Calculated properties

| Crystal | Space group | Functional | Enthalpy of formation [eV atom⁻¹] |
|---|---|---|---|
| hexagonal BaAu<sub>2</sub> | No. 191 | PBE+D3 | -0.65 |
| tetragonal LuIn<sub>2</sub>Al | No. 123 | GGA-PBEsol | -0.36 |